DFT results

When famatinite-type Cu<sub>3</sub>AsSe<sub>4</sub> is calculated with DFT (r2SCAN), the density of states within about 0.4 eV of the Fermi level is 0.346 states/eV per atom.